With r2SCAN+U, we obtain for La2NiIrO6 (space group P21/c) a magnetic moment at the Ni site of 1.66 μ_B and a magnetic moment at the Ir site of -0.41 μ_B. Calculations on Ca$_4$Rb$_3$F$_{12}$ (space group #204) with DFT-r2SCAN yield a magnetic moment at the F site of 0.08 μ_B. With DFT-r2SCAN, we obtain for Pd$_6$RhNi (space group #123) a magnetic moment at the Ni site of 1.11 μ_B and a magnetic moment at the Rh site of 1.19 μ_B. Calculations on Fe3NiRh4 (space group Pmmm) with DFT-r2SCAN yield a magnetic moment at the Ni site of 1.01 μ_B. Calculations on CdPd$_2$Gd (space group #194) with DFT-r2SCAN yield a magnetic moment at the Gd site of 7.09 μ_B. Calculations on TiCrFeGa (space group F-43m) with DFT-r2SCAN yield a magnetic moment at the Ti site of -0.15 μ_B, a magnetic moment at the Cr site of 3.01 μ_B, a magnetic moment at the Fe site of -0.10 μ_B and a magnetic moment at the Ga site of -0.03 μ_B. Calculations on CeTlFr$_2$F$_6$ (space group #225) with r2SCAN+U yield a magnetic moment at the Ce site of 0.93 μ_B. With DFT-r2SCAN, we obtain for IrRh$_4$Ni (space group #15) a magnetic moment at the Ni site of 0.93 μ_B and a magnetic moment at the Ir site of 0.19 μ_B.